Relaxed structures from a DFT study of Sc on Ge's site in Ge4Se3S (P-1)

They can include metastable forms and reference structures, such as a clean host or a free molecule. Learned potentials proposed many of the starting structures, and made any amorphous part.

A periodic cell (Ge31S8ScSe24, charge +1), relaxed in r2SCAN+rVV10 with forces of up to 0.12 eV/Å left:
64
Lattice="-11.7588 0.0165 -0.0215 3.5389 -2.9523 -10.8487 -3.7098 -11.5476 0.0072" pbc="T T T"
Sc -11.504 -13.655 -9.78
Ge -5.927 -13.361 -9.591
Ge -7.036 -7.568 -9.614
Ge -3.427 -10.567 -9.45
Ge -1.089 -7.692 -9.523
Ge -9.244 -10.537 -9.441
Ge 1.329 -4.892 -9.43
Ge -4.582 -4.735 -9.409
Se -2.404 -13.909 -9.328
Se 0.033 -11.024 -9.303
Se -8.501 -13.744 -9.192
Se -5.961 -10.86 -9.212
Se -9.485 -8.009 -9.236
Se -3.583 -8.045 -9.217
Se -1.195 -5.17 -9.229
Se -7.119 -4.978 -9.181
S -2.922 -10.993 -7.102
Se -6.553 -7.903 -7.089
S -10.019 -5.142 -7.052
S -4.106 -5.121 -7.062
Se -7.661 -2.179 -7.093
Se -1.727 -2.203 -7.106
S -8.882 -10.851 -7.04
Se -0.642 -8.065 -7.034
Ge -2.873 -13.401 -6.853
Ge -12.29 -10.607 -6.841
Ge -1.712 -4.735 -6.758
Ge -6.498 -10.448 -6.723
Ge -9.905 -7.565 -6.718
Ge -4.038 -7.542 -6.732
Ge -8.879 -13.26 -6.637
Ge -7.653 -4.692 -6.639
Ge -8.972 -1.164 -4.213
Ge -10.215 -9.734 -4.13
Ge -4.367 -9.706 -4.059
Ge -7.906 -6.948 -4.112
Ge -2.043 -6.906 -4.106
Ge -5.443 -3.993 -4.129
Ge 0.431 -3.954 -4.144
Ge -3.143 -1.16 -4.129
Se -10.175 -12.278 -3.842
Se -4.316 -12.262 -3.818
Se -11.285 -6.472 -3.824
Se -5.391 -6.531 -3.793
S -8.937 -3.573 -3.834
S -3.064 -3.57 -3.792
S -7.837 -9.356 -3.74
S -1.976 -9.337 -3.737
Se -9.395 -0.703 -1.691
Se -4.853 -9.377 -1.551
Se -10.801 -9.336 -1.614
Se -8.348 -6.453 -1.622
Se -2.452 -6.444 -1.61
Se -5.968 -3.603 -1.639
Se -11.862 -3.516 -1.634
Se -3.531 -0.713 -1.628
Ge -13.27 -9.731 -1.454
Ge -8.487 -3.921 -1.439
Ge -2.636 -3.908 -1.402
Ge -0.138 -1.05 -1.392
Ge -7.387 -9.739 -1.347
Ge -10.848 -6.791 -1.316
Ge -4.934 -6.819 -1.257
Ge -6.036 -1.086 -1.322

A periodic cell (Ge31S8ScSe24, charge +1), relaxed in r2SCAN+rVV10 with forces of up to 0.12 eV/Å left:
64
Lattice="-11.7588 0.0165 -0.0215 3.5389 -2.9523 -10.8487 -3.7098 -11.5476 0.0072" pbc="T T T"
Ge -11.842 -13.335 -9.651
Ge -5.906 -13.401 -9.485
Ge -9.409 -10.492 -9.503
Ge -6.973 -7.561 -9.544
Ge -1.021 -7.758 -9.431
Ge -4.548 -4.757 -9.404
Ge 1.347 -4.815 -9.446
Se -2.55 -13.817 -9.262
Ge -3.42 -10.623 -9.304
Se -9.471 -7.96 -9.267
Se -8.406 -13.764 -9.219
Se -3.528 -8.095 -9.178
Se -1.153 -5.212 -9.19
Se -5.98 -10.886 -9.117
Se -0.155 -10.856 -9.145
Se -7.067 -5.036 -9.148
S -9.038 -10.831 -7.084
S -9.992 -5.109 -7.072
S -4.081 -5.147 -7.051
Se -7.695 -2.019 -7.095
Se -6.536 -7.923 -7.029
Se -1.759 -2.253 -7.006
S -2.933 -11.04 -6.933
Se -0.536 -8.102 -6.919
Ge -8.882 -13.244 -6.744
Ge -6.589 -10.436 -6.656
Ge -4.014 -7.555 -6.711
Ge -9.815 -7.531 -6.735
Ge -1.698 -4.782 -6.721
Ge 0.764 -1.918 -6.74
Ge -7.667 -4.636 -6.645
Sc -12.201 -10.749 -6.476
Ge -4.272 -9.857 -4.293
Ge -1.913 -7.002 -4.321
Ge -7.916 -6.865 -4.151
Ge -5.442 -3.954 -4.155
Ge 0.406 -3.958 -4.151
Ge -3.112 -1.202 -4.177
Ge -10.239 -9.672 -4.075
Ge -9.02 -1.121 -4.082
S -1.849 -9.474 -3.957
Se -11.208 -6.493 -3.863
Se -5.397 -6.492 -3.869
S -8.954 -3.488 -3.855
Se -4.294 -12.359 -3.841
Se -10.209 -12.231 -3.836
S -7.89 -9.297 -3.837
S -3.056 -3.601 -3.817
Se -4.84 -9.39 -1.769
Se -2.436 -6.535 -1.747
Se -11.845 -3.595 -1.662
Se -5.961 -3.568 -1.655
Se -9.448 -0.67 -1.656
Se -3.547 -0.685 -1.672
Ge -13.3 -9.663 -1.551
Se -10.766 -9.313 -1.647
Se -8.336 -6.402 -1.641
Ge -7.351 -9.697 -1.451
Ge -4.924 -6.871 -1.389
Ge -2.6 -4.011 -1.446
Ge -8.476 -3.876 -1.448
Ge -10.84 -6.766 -1.344
Ge -6.027 -1.058 -1.304
Ge -0.21 -1.08 -1.326

A periodic cell (Ge31S8ScSe24, charge +1), relaxed in r2SCAN+rVV10:
64
Lattice="-11.7588 0.0165 -0.0215 3.5389 -2.9523 -10.8487 -3.7098 -11.5476 0.0072" pbc="T T T"
Ge -3.528 -10.503 -9.564
Ge -5.923 -13.406 -9.526
Ge -1.102 -7.69 -9.52
Ge -6.975 -7.602 -9.532
Ge -11.736 -13.44 -9.425
Ge -9.31 -10.557 -9.419
Ge 1.366 -4.852 -9.402
Ge -4.522 -4.751 -9.4
Se -3.611 -7.988 -9.255
Se -2.479 -13.838 -9.185
Se -6.022 -10.882 -9.226
Se -0.089 -10.931 -9.152
Se -9.471 -8.02 -9.226
Se -1.151 -5.168 -9.208
Se -7.049 -5.074 -9.17
Se -8.399 -13.771 -9.123
S -3.079 -10.888 -7.165
S -9.983 -5.158 -7.051
S -8.889 -10.855 -7.039
Se -6.541 -7.95 -7.024
Se -0.67 -8.048 -6.98
S -4.055 -5.137 -7.038
Se -1.683 -2.217 -6.996
Se -7.662 -2.181 -6.89
Ge -2.95 -13.263 -6.796
Ge -0.723 -10.54 -6.756
Ge -6.493 -10.48 -6.713
Ge -9.885 -7.586 -6.717
Ge -4.016 -7.557 -6.73
Ge -7.619 -4.765 -6.651
Ge -1.664 -4.786 -6.715
Ge -8.836 -13.241 -6.589
Sc -12.857 -12.628 -4.425
Ge -2.001 -7 -4.154
Ge -7.916 -6.912 -4.153
Ge -5.43 -3.968 -4.162
Ge -3.012 -1.227 -4.214
Ge -4.301 -9.765 -4.093
Ge -10.221 -9.656 -4.134
Ge 0.342 -4.008 -4.117
Se -10.229 -12.193 -3.94
Se -5.399 -6.506 -3.857
S -9.038 -3.547 -3.895
Se -4.117 -12.309 -3.808
S -1.918 -9.441 -3.753
S -7.835 -9.318 -3.824
Se -11.277 -6.519 -3.833
S -3.035 -3.613 -3.803
Se -2.468 -6.502 -1.65
Se -8.357 -6.411 -1.66
Se -5.998 -3.55 -1.695
Se -9.348 -0.722 -1.745
Se -3.507 -0.702 -1.728
Se -10.733 -9.355 -1.623
Se -4.868 -9.37 -1.631
Se -11.842 -3.61 -1.625
Ge -7.386 -9.72 -1.466
Ge -8.53 -3.857 -1.511
Ge -13.223 -9.762 -1.374
Ge -4.971 -6.835 -1.363
Ge -2.607 -3.959 -1.412
Ge -6.04 -1.028 -1.448
Ge -10.844 -6.821 -1.318
Ge -0.063 -1.108 -1.265

A periodic cell (Ge31S8ScSe24, charge +1), relaxed in r2SCAN+rVV10:
64
Lattice="-11.7588 0.0165 -0.0215 3.5389 -2.9523 -10.8487 -3.7098 -11.5476 0.0072" pbc="T T T"
Ge -5.929 -13.399 -9.523
Ge -3.508 -10.511 -9.545
Ge -1.103 -7.679 -9.521
Ge -6.983 -7.581 -9.534
Ge -11.741 -13.433 -9.434
Ge -9.305 -10.534 -9.433
Ge 1.356 -4.839 -9.408
Ge -4.544 -4.741 -9.408
Se -3.608 -7.994 -9.259
Se -2.491 -13.826 -9.194
Se -6.005 -10.873 -9.224
Se -0.085 -10.913 -9.174
Se -9.477 -7.999 -9.231
Se -1.164 -5.158 -9.21
Se -7.067 -5.058 -9.164
Se -8.409 -13.76 -9.128
S -3.058 -10.892 -7.148
S -10.001 -5.132 -7.053
S -8.894 -10.837 -7.05
Se -0.665 -8.039 -6.98
Se -6.536 -7.942 -7.03
S -4.073 -5.13 -7.046
Se -1.696 -2.214 -6.998
Se -7.676 -2.148 -6.903
Ge -2.951 -13.283 -6.791
Ge -0.691 -10.534 -6.772
Ge -6.498 -10.471 -6.719
Ge -9.884 -7.561 -6.714
Ge -4.018 -7.55 -6.741
Ge -1.686 -4.778 -6.721
Ge -8.849 -13.222 -6.601
Ge -7.638 -4.727 -6.64
Sc -12.898 -12.507 -4.363
Ge -1.961 -7.035 -4.209
Ge -7.917 -6.881 -4.152
Ge -5.445 -3.947 -4.161
Ge -3.037 -1.219 -4.212
Ge -4.29 -9.779 -4.113
Ge -10.217 -9.622 -4.128
Ge 0.343 -3.981 -4.129
Se -10.247 -12.158 -3.939
Se -5.403 -6.482 -3.859
S -9.058 -3.47 -3.905
Se -4.136 -12.313 -3.8
S -1.887 -9.512 -3.765
S -7.83 -9.29 -3.823
Se -11.257 -6.502 -3.845
S -3.05 -3.602 -3.811
Se -4.857 -9.362 -1.652
Se -2.453 -6.52 -1.693
Se -8.359 -6.371 -1.669
Se -6.017 -3.518 -1.7
Se -9.36 -0.71 -1.688
Se -3.523 -0.684 -1.73
Se -10.725 -9.329 -1.617
Se -11.851 -3.604 -1.629
Ge -7.377 -9.698 -1.468
Ge -8.548 -3.815 -1.528
Ge -13.217 -9.743 -1.364
Ge -4.949 -6.831 -1.372
Ge -2.608 -3.982 -1.427
Ge -6.054 -1 -1.45
Ge -10.842 -6.792 -1.324
Ge -0.083 -1.103 -1.248

A periodic cell (Ge71S18ScSe54, charge +1), relaxed in r2SCAN+rVV10:
144
Lattice="7.2487 8.5952 -10.8559 7.1351 8.7137 10.8612 10.3895 -8.62 10.8881" pbc="T T T"
S 5.473 6.382 -7.037
Ge 7.841 6.746 -6.643
Ge 10.358 9.801 -6.617
Ge 7.546 4.618 -4.115
Ge 10.028 7.601 -4.143
Se 10.074 5.052 -3.845
S 12.414 7.983 -3.799
Se 9.444 7.996 -1.681
Se 11.89 10.86 -1.658
Se 4.706 2.163 -1.615
Se 10.584 2.182 -1.62
Se 7.104 5.098 -1.639
Se 12.979 5.09 -1.619
Ge 6.921 7.662 -1.512
Ge 2.185 1.841 -1.408
Ge 8.064 1.821 -1.417
Ge 13.922 1.859 -1.42
Ge 12.841 7.64 -1.428
Ge 9.354 10.53 -1.432
Ge 11.777 13.396 -1.432
Ge 4.605 4.701 -1.34
Ge 10.465 4.719 -1.341
Ge 14.281 3.989 1.314
Ge 6.023 1.072 1.379
Ge 11.944 1.076 1.372
Ge 8.463 3.931 1.429
Ge 10.838 6.847 1.352
Ge 16.719 6.815 1.378
Ge 13.283 9.712 1.43
Ge 15.641 12.635 1.371
Ge 17.829 1.043 1.49
Se 11.785 3.611 1.628
Se 8.329 6.474 1.618
Se 14.193 6.513 1.618
Se 10.759 9.381 1.624
Se 13.13 12.258 1.635
Se 3.518 0.711 1.72
Se 9.453 0.682 1.672
Se 15.322 0.682 1.697
Se 5.935 3.606 1.655
Se 17.715 3.572 1.739
Se 16.654 9.34 1.679
Se 15.541 15.169 1.719
S 14.705 3.626 3.713
S 4.146 -2.213 3.834
S 10.036 -2.218 3.831
S 3.045 3.608 3.828
S 8.913 3.58 3.806
S 7.84 9.347 3.793
S 13.706 9.349 3.807
Se 10.156 12.262 3.846
Se 6.47 0.728 3.878
Se 12.396 0.717 3.91
Se 17.129 6.444 3.915
Se 11.244 6.506 3.858
Se 16.05 12.263 3.875
Se 18.189 0.716 4.022
Ge 14.837 1.242 4.078
Ge 17.058 3.948 4.129
Ge 5.44 3.982 4.149
Ge 11.296 3.961 4.134
Ge 7.911 6.924 4.113
Ge 13.764 6.925 4.126
Ge 10.226 9.71 4.118
Ge 12.677 12.661 4.13
Ge 18.585 12.667 4.145
Ge 12.426 -1.885 4.16
Ge 6.531 -1.832 4.156
Ge 8.981 1.163 4.154
Ge 16.086 9.72 4.162
Sc 16.719 1.811 6.426
Ge 6.18 -3.959 6.743
Ge 8.656 -1.007 6.735
Ge 11.067 1.741 6.686
Ge 5.128 1.819 6.72
Ge 7.587 4.789 6.748
Ge 15.816 7.558 6.741
Ge 18.246 10.546 6.75
Ge 12.051 -4.009 6.786
Ge 14.451 -1.069 6.757
Ge 13.497 4.771 6.77
Ge 19.356 4.831 6.759
Ge 9.912 7.581 6.762
Ge 12.369 10.527 6.751
Se 8.705 -3.557 7.017
Se 14.57 -3.602 7.044
S 16.825 -0.649 6.998
Se 7.66 2.23 7.006
Se 13.684 2.211 7.026
Se 19.319 2.292 6.956
Se 12.439 7.979 7.023
Se 18.322 7.994 7.036
S 11.055 -0.657 7.071
S 15.881 5.094 7.083
S 9.972 5.156 7.065
S 21.739 5.172 7.091
S 14.754 10.908 7.078
S 20.631 10.927 7.076
Se 16.493 2.204 9.101
Se 8.132 -0.654 9.223
Se 10.623 2.227 9.188
Se 7.056 5.126 9.239
Se 12.952 5.097 9.246
Se 15.363 7.985 9.235
Se 9.201 -6.419 9.27
Se 11.61 -3.531 9.273
Se 14.005 -0.692 9.257
Se 18.835 5.124 9.255
Se 9.474 8.014 9.259
Se 21.222 8.029 9.275
Ge 10.425 4.764 9.427
Ge 9.098 -3.884 9.517
Ge 11.473 -0.984 9.459
Ge 8.1 1.877 9.498
Ge 16.329 4.716 9.473
Ge 12.851 7.633 9.526
Ge 6.963 7.658 9.519
Ge 18.712 7.657 9.545
Ge 14.024 1.842 9.565
Ge 15.361 -1.778 12.231
Ge 14.28 4.002 12.233
Ge 20.154 3.986 12.225
Ge 13.01 -4.687 12.347
Ge 11.932 1.082 12.322
Ge 17.806 1.079 12.308
Ge 22.595 6.825 12.345
Ge 10.817 6.89 12.341
Ge 16.722 6.85 12.325
Se 12.845 -2.146 12.521
Se 15.275 0.759 12.504
Se 11.769 3.626 12.508
Se 17.645 3.622 12.499
Se 14.194 6.538 12.527
Se 20.07 6.529 12.525
Se 15.769 -2.092 14.737
S 12.36 0.712 14.69
Se 14.684 3.662 14.734
Ge 12.448 -1.713 15.019
Ge 14.749 1.109 15.001
Ge 17.213 4.063 15
Ge 14.429 -1.003 17.64
Ge 16.878 1.935 17.643
Se 16.951 -0.614 17.909
S 19.262 2.291 17.971

A periodic cell (Ge31S8ScSe24, charge +1), relaxed in r2SCAN+rVV10:
64
Lattice="-11.7588 0.0165 -0.0215 3.5389 -2.9523 -10.8487 -3.7098 -11.5476 0.0072" pbc="T T T"
Ge -5.928 -13.408 -9.521
Ge -3.508 -10.521 -9.531
Ge -1.106 -7.684 -9.519
Ge -6.982 -7.593 -9.531
Ge -11.743 -13.439 -9.441
Ge -9.31 -10.539 -9.43
Ge -4.547 -4.751 -9.402
Ge 1.343 -4.841 -9.407
Se -3.609 -8.001 -9.259
Se -2.495 -13.829 -9.195
Se -6.007 -10.883 -9.222
Se -0.089 -10.92 -9.176
Se -9.478 -8.003 -9.229
Se -1.174 -5.165 -9.206
Se -7.071 -5.07 -9.165
Se -8.411 -13.766 -9.133
S -3.054 -10.901 -7.14
S -10.004 -5.138 -7.055
S -8.895 -10.849 -7.048
Se -6.543 -7.951 -7.024
Se -0.667 -8.042 -6.977
S -4.081 -5.138 -7.041
Se -1.704 -2.219 -6.996
Se -7.679 -2.155 -6.916
Ge -2.953 -13.297 -6.787
Ge -0.682 -10.54 -6.771
Ge -6.499 -10.48 -6.718
Ge -9.886 -7.565 -6.713
Ge -4.024 -7.56 -6.742
Ge -1.695 -4.779 -6.716
Ge -8.856 -13.239 -6.612
Ge -7.64 -4.731 -6.646
Sc -12.92 -12.471 -4.322
Ge -1.957 -7.046 -4.216
Ge -7.919 -6.884 -4.155
Ge -5.453 -3.958 -4.159
Ge -3.052 -1.229 -4.206
Ge -4.287 -9.794 -4.115
Ge -10.22 -9.627 -4.122
Ge 0.335 -3.976 -4.122
Se -10.26 -12.162 -3.933
Se -5.405 -6.491 -3.858
S -9.071 -3.45 -3.9
Se -4.15 -12.326 -3.791
S -1.881 -9.541 -3.764
S -7.833 -9.295 -3.821
Se -11.26 -6.503 -3.844
S -3.056 -3.612 -3.809
Se -4.861 -9.374 -1.656
Se -2.453 -6.533 -1.699
Se -8.363 -6.375 -1.67
Se -6.025 -3.523 -1.697
Se -9.373 -0.716 -1.653
Se -3.529 -0.694 -1.723
Se -10.728 -9.33 -1.611
Se -11.862 -3.613 -1.622
Ge -7.382 -9.707 -1.467
Ge -8.556 -3.823 -1.529
Ge -13.219 -9.745 -1.355
Ge -4.95 -6.844 -1.371
Ge -2.619 -3.996 -1.424
Ge -6.06 -1.006 -1.446
Ge -10.844 -6.794 -1.324
Ge -0.103 -1.111 -1.238

A periodic cell (Ge31S8ScSe24, charge +1), relaxed in HSE06:
64
Lattice="-11.7588 0.0165 -0.0215 3.5389 -2.9523 -10.8487 -3.7098 -11.5476 0.0072" pbc="T T T"
Ge -3.534 -10.499 -9.566
Ge -5.918 -13.396 -9.514
Ge -1.105 -7.686 -9.514
Ge -6.98 -7.599 -9.528
Ge -11.739 -13.425 -9.415
Ge -9.315 -10.549 -9.418
Ge 1.365 -4.843 -9.401
Ge -4.528 -4.749 -9.403
Se -2.473 -13.831 -9.169
Se -6.026 -10.874 -9.227
Se -9.474 -8.013 -9.221
Se -3.612 -7.986 -9.249
Se -1.151 -5.164 -9.201
Se -7.052 -5.07 -9.175
Se -8.393 -13.77 -9.12
Se -0.093 -10.918 -9.136
S -3.093 -10.875 -7.175
S -9.987 -5.171 -7.061
S -4.05 -5.139 -7.052
S -8.887 -10.855 -7.048
Se -0.679 -8.053 -6.975
Se -6.552 -7.947 -7.024
Se -1.683 -2.218 -6.984
Se -7.665 -2.184 -6.884
Ge -2.96 -13.239 -6.797
Ge -0.747 -10.539 -6.757
Ge -6.498 -10.476 -6.722
Ge -9.89 -7.587 -6.714
Ge -4.027 -7.55 -6.733
Ge -7.625 -4.768 -6.669
Ge -1.665 -4.788 -6.717
Ge -8.842 -13.235 -6.605
Sc -12.833 -12.65 -4.427
Ge -5.424 -3.973 -4.152
Ge -3.009 -1.228 -4.2
Ge -4.297 -9.765 -4.081
Ge -10.219 -9.667 -4.126
Ge -1.994 -7 -4.144
Ge -7.907 -6.917 -4.139
Ge 0.36 -4.007 -4.113
Se -10.221 -12.202 -3.95
Se -5.391 -6.508 -3.856
S -9.032 -3.548 -3.9
Se -4.107 -12.308 -3.81
S -7.839 -9.317 -3.81
Se -11.268 -6.517 -3.835
S -3.034 -3.609 -3.797
S -1.921 -9.434 -3.747
Se -9.351 -0.72 -1.775
Se -2.469 -6.504 -1.652
Se -8.36 -6.417 -1.657
Se -5.999 -3.557 -1.696
Se -3.506 -0.707 -1.724
Se -10.73 -9.362 -1.624
Se -4.865 -9.381 -1.623
Se -11.841 -3.611 -1.633
Ge -7.382 -9.727 -1.463
Ge -8.53 -3.864 -1.521
Ge -6.04 -1.035 -1.459
Ge -13.22 -9.768 -1.383
Ge -4.966 -6.847 -1.367
Ge -2.604 -3.962 -1.416
Ge -10.843 -6.829 -1.326
Ge -0.058 -1.109 -1.281

A periodic cell (Ge31S8ScSe24, net moment 1 μB), relaxed in HSE06:
64
Lattice="-11.7588 0.0165 -0.0215 3.5389 -2.9523 -10.8487 -3.7098 -11.5476 0.0072" pbc="T T T"
Ge -3.541 -10.485 -9.577
Ge -5.91 -13.394 -9.501
Ge -1.114 -7.669 -9.51
Ge -6.995 -7.604 -9.537
Ge -11.751 -13.42 -9.446
Ge -9.345 -10.552 -9.425
Ge 1.368 -4.817 -9.4
Ge -4.529 -4.749 -9.423
Se -3.629 -7.966 -9.269
Se -6.039 -10.871 -9.24
Se -9.493 -8.014 -9.217
Se -7.053 -5.078 -9.176
Se -1.151 -5.146 -9.208
Se -8.391 -13.768 -9.127
Se -2.466 -13.819 -9.133
Se -0.11 -10.925 -9.131
S -3.125 -10.838 -7.196
S -8.888 -10.855 -7.055
S -9.986 -5.158 -7.061
S -4.046 -5.128 -7.069
Se -6.555 -7.956 -7.038
Se -0.709 -8.034 -6.984
Se -1.682 -2.202 -6.978
Se -7.637 -2.206 -6.91
Ge -4.024 -7.542 -6.75
Ge -2.932 -13.193 -6.728
Ge -0.796 -10.57 -6.717
Ge -6.499 -10.487 -6.735
Ge -9.93 -7.577 -6.712
Ge -7.617 -4.779 -6.667
Ge -1.658 -4.774 -6.723
Ge -8.82 -13.238 -6.607
Sc -12.777 -12.732 -4.519
Ge -5.43 -3.967 -4.151
Ge -3.021 -1.223 -4.184
Ge -4.31 -9.779 -4.106
Ge -10.204 -9.716 -4.143
Ge -2.006 -7.015 -4.137
Ge -7.908 -6.931 -4.134
Ge 0.415 -4.024 -4.135
Se -10.142 -12.229 -3.953
Se -5.394 -6.502 -3.854
S -9.016 -3.642 -3.886
Se -4.134 -12.311 -3.82
S -7.824 -9.323 -3.805
Se -11.282 -6.561 -3.843
S -3.045 -3.609 -3.789
S -1.945 -9.429 -3.749
Se -9.359 -0.717 -1.785
Se -8.363 -6.445 -1.652
Se -5.999 -3.573 -1.7
Se -3.497 -0.704 -1.702
Se -10.728 -9.396 -1.635
Se -4.866 -9.384 -1.634
Se -2.474 -6.499 -1.647
Se -11.837 -3.613 -1.646
Ge -7.382 -9.722 -1.456
Ge -8.532 -3.893 -1.52
Ge -6.033 -1.045 -1.471
Ge -13.228 -9.783 -1.389
Ge -4.969 -6.858 -1.361
Ge -2.595 -3.958 -1.412
Ge -10.849 -6.867 -1.346
Ge -0.054 -1.102 -1.295

A periodic cell (Ge31S8ScSe24, charge +1), relaxed in DD-RSH-CAM:
64
Lattice="-11.7588 0.0165 -0.0215 3.5389 -2.9523 -10.8487 -3.7098 -11.5476 0.0072" pbc="T T T"
Ge -3.532 -10.5 -9.574
Ge -5.92 -13.399 -9.527
Ge -1.106 -7.686 -9.524
Ge -6.981 -7.6 -9.54
Ge -11.739 -13.427 -9.424
Ge -9.311 -10.551 -9.422
Ge -4.525 -4.751 -9.407
Ge 1.368 -4.848 -9.405
Se -2.477 -13.833 -9.174
Se -6.029 -10.874 -9.228
Se -9.477 -8.013 -9.221
Se -3.615 -7.985 -9.249
Se -1.153 -5.162 -9.202
Se -7.053 -5.068 -9.177
Se -8.397 -13.769 -9.119
Se -0.093 -10.916 -9.139
S -3.098 -10.873 -7.175
S -9.989 -5.17 -7.057
S -8.887 -10.853 -7.044
Se -0.682 -8.05 -6.974
Se -6.555 -7.943 -7.024
S -4.051 -5.138 -7.048
Se -1.688 -2.215 -6.984
Se -7.67 -2.181 -6.88
Ge -2.962 -13.238 -6.795
Ge -0.749 -10.538 -6.752
Ge -6.499 -10.475 -6.712
Ge -9.889 -7.586 -6.703
Ge -4.026 -7.549 -6.722
Ge -7.627 -4.766 -6.659
Ge -1.666 -4.788 -6.708
Ge -8.844 -13.233 -6.59
Sc -12.835 -12.651 -4.431
Ge -1.992 -7.003 -4.156
Ge -7.907 -6.918 -4.15
Ge -5.423 -3.972 -4.161
Ge -3.006 -1.23 -4.214
Ge -4.297 -9.765 -4.088
Ge -10.22 -9.668 -4.134
Ge 0.363 -4.007 -4.122
Se -10.221 -12.206 -3.95
Se -5.387 -6.511 -3.856
S -9.028 -3.549 -3.902
Se -4.098 -12.311 -3.809
S -7.84 -9.318 -3.815
Se -11.263 -6.519 -3.834
S -3.032 -3.611 -3.801
S -1.92 -9.436 -3.749
Se -9.348 -0.719 -1.773
Se -2.466 -6.504 -1.654
Se -8.357 -6.417 -1.658
Se -5.996 -3.558 -1.694
Se -3.502 -0.707 -1.727
Se -10.729 -9.364 -1.622
Se -4.865 -9.382 -1.621
Se -11.84 -3.613 -1.632
Ge -7.385 -9.725 -1.46
Ge -8.532 -3.86 -1.517
Ge -13.223 -9.764 -1.376
Ge -4.966 -6.845 -1.358
Ge -2.606 -3.959 -1.411
Ge -6.038 -1.034 -1.45
Ge -10.841 -6.828 -1.315
Ge -0.057 -1.108 -1.267

A periodic cell (Ge31S8ScSe24, net moment 1 μB), relaxed in DD-RSH-CAM:
64
Lattice="-11.7588 0.0165 -0.0215 3.5389 -2.9523 -10.8487 -3.7098 -11.5476 0.0072" pbc="T T T"
Ge -3.543 -10.487 -9.596
Ge -6.992 -7.601 -9.552
Ge -11.739 -13.436 -9.452
Ge -5.928 -13.39 -9.526
Ge -1.119 -7.68 -9.527
Ge -9.332 -10.546 -9.43
Ge -4.526 -4.751 -9.415
Ge 1.372 -4.832 -9.413
Se -3.634 -7.967 -9.267
Se -6.043 -10.867 -9.245
Se -9.493 -8.004 -9.221
Se -1.148 -5.157 -9.217
Se -7.056 -5.068 -9.179
Se -8.407 -13.764 -9.129
Se -2.471 -13.819 -9.148
Se -0.103 -10.933 -9.149
S -3.109 -10.861 -7.198
S -9.991 -5.155 -7.058
S -4.047 -5.128 -7.054
S -8.896 -10.849 -7.044
Se -0.714 -8.039 -6.974
Se -6.555 -7.948 -7.035
Se -1.67 -2.201 -6.984
Se -7.668 -2.189 -6.89
Ge -2.929 -13.216 -6.74
Ge -0.779 -10.566 -6.73
Ge -6.503 -10.482 -6.719
Ge -9.925 -7.577 -6.697
Ge -4.021 -7.546 -6.728
Ge -7.625 -4.767 -6.656
Ge -1.655 -4.784 -6.716
Ge -8.846 -13.23 -6.585
Sc -12.806 -12.713 -4.478
Ge -1.998 -7.019 -4.153
Ge -7.905 -6.922 -4.165
Ge -5.414 -3.974 -4.162
Ge -3.007 -1.238 -4.219
Ge -4.286 -9.79 -4.119
Ge -10.216 -9.685 -4.148
Ge 0.37 -4.027 -4.131
Se -10.18 -12.221 -3.956
Se -5.385 -6.514 -3.863
S -9.038 -3.605 -3.898
Se -4.092 -12.331 -3.822
S -1.92 -9.449 -3.752
S -7.838 -9.312 -3.814
Se -11.268 -6.56 -3.847
S -3.031 -3.62 -3.798
Se -9.338 -0.734 -1.773
Se -8.354 -6.439 -1.66
Se -6 -3.566 -1.699
Se -3.498 -0.715 -1.72
Se -10.721 -9.38 -1.629
Se -4.875 -9.388 -1.641
Se -2.466 -6.511 -1.641
Se -11.843 -3.614 -1.627
Ge -7.395 -9.727 -1.451
Ge -8.537 -3.881 -1.503
Ge -6.029 -1.037 -1.451
Ge -13.218 -9.779 -1.377
Ge -4.965 -6.859 -1.351
Ge -2.606 -3.967 -1.395
Ge -10.841 -6.846 -1.321
Ge -0.05 -1.108 -1.274
